Simulation summary

[LAK on r2SCAN geometries] low-density amorphous structure of InGaZnO4 at 4.75 grams per cubic centimetre, O atom (of a hydroxyl; neighbours Zn at 2.00 Å (which has 4 O), In at 2.33 Å (5 O), In at 2.48 Å (4 O); H at 0.971 Å; 0.97 Å from the defect) at interstitial H (charge -1; as a hydroxyl; nearest metals Zn at 2.5 Å, In at 2.8 Å, Ga at 2.9 Å, In at 2.9 Å and Ga at 3.5 Å) (remark: such values missed their lab check; a learned potential made the glass; it may ionize in a larger cell; metals trap two of the electrons, and in HSE06 such forms are almost never as stable as charge +1; includes a lasting rearrangement of the glass): ¹⁷O quadrupole coupling C_Q (eQV_zz/h) = -6.62 MHz, electric-field-gradient (EFG) asymmetry η = 0.22